DFT results

## BaCeCl5 (space group C2/c, monoclinic)
r²SCAN+U results
formation energy per atom: -2.8 eV per atom

## Ca2FeRh2 (space group Immm)
DFT-r2SCAN results
formation energy per atom: -0.3 eV per atom

## ScCr6P4 (space group P-6m2, hexagonal)
DFT-r2SCAN results
formation energy per atom: -0.6 eV per atom

## NbS3Br (space group C2/m)
r²SCAN+rVV10 results
formation energy per atom: -0.9 eV per atom

## Ca2Pd2Sn (space group Fdd2)
DFT-r2SCAN results
formation energy per atom: -0.8 eV per atom

## SrAtF (space group P4/nmm, tetragonal)
r²SCAN+rVV10 results
formation energy per atom: -3.0 eV per atom

## BaCa3Cu (space group Pm-3m)
DFT-r2SCAN results
formation energy per atom: 0.0 eV per atom

## CsMgScI6 (space group P312, trigonal)
r²SCAN+rVV10 results
formation energy per atom: -1.4 eV per atom

## Ti2TaMo (space group Immm, orthorhombic)
DFT-r2SCAN results
formation energy per atom: -0.1 eV per atom

## Ba2PtS3 (space group Immm, orthorhombic)
r²SCAN+rVV10 results
formation energy per atom: -1.7 eV per atom

## HfZrAu4 (space group P4/mmm, tetragonal)
DFT-r2SCAN results
formation energy per atom: -0.6 eV per atom

## Mg12InSn3 (space group P4/mmm, tetragonal)
DFT-r2SCAN results
formation energy per atom: -0.1 eV per atom

## Zr2RhAu (space group Amm2, orthorhombic)
DFT-r2SCAN results
formation energy per atom: -0.7 eV per atom

## LaMg2Ga4 (space group Immm)
DFT-r2SCAN results
formation energy per atom: -0.4 eV per atom

## Cu5Au6Ga (space group Immm, orthorhombic)
DFT-r2SCAN results
formation energy per atom: -0.1 eV per atom

## KHg2AuCl8 (space group P-1, triclinic)
r²SCAN+rVV10 results
formation energy per atom: -1.0 eV per atom

## LiPb2InBr6 (space group R3, rhombohedral)
r²SCAN+rVV10 results
formation energy per atom: -1.1 eV per atom

## Heusler Cu2ZrIn
DFT-r2SCAN results
formation energy per atom: -0.3 eV per atom

## CaVF7 (space group P21/m, monoclinic)
DFT-r2SCAN results
formation energy per atom: -3.3 eV per atom

## C16H19NO2 (space group C2)
r²SCAN+rVV10 results
formation energy per atom: -0.2 eV per atom

## LaFe2SnO6 (space group P1, triclinic)
r²SCAN+U results
formation energy per atom: -2.2 eV per atom

## La4Sb3Se (space group P2/c, monoclinic)
r²SCAN+rVV10 results
formation energy per atom: -1.7 eV per atom

## FeCoIr4 (space group Cmc21)
DFT-r2SCAN results
formation energy per atom: 0.0 eV per atom

## Ra3SeO6 (space group R-3, rhombohedral)
DFT-r2SCAN results
formation energy per atom: -2.1 eV per atom